{"formula": "α-cristobalite SiO2(101) surface with 4.9 single silanol groups per nm²", "case": "band of the O-H stretch of hydrogen-bonded OH bonded to Si (mixed with the O-H stretch of hydrogen-bonded OH bonded to Hf and Si; one mode per cell) at the reacting site after the step O-HfI3* + H2O → O-HfI2(OH)* + HI (earlier: HfI4 binds at O-H and loses I as HI), in-plane cell area of 1.6 nm²", "xc": "DFT (PBEsol)", "remark": "not checked against measurements; the product may have lower forms", "infrared band strength per cell for out-of-plane polarisation [km/mol]": 120}